Calculated properties

Fr₂SnI₄, (100)-oriented film, approximately 12 Å thick, indexed in the ordered unit cell, with Br on the outermost I sites
functional: HISS
calculated minimum direct band gap: 2.331 eV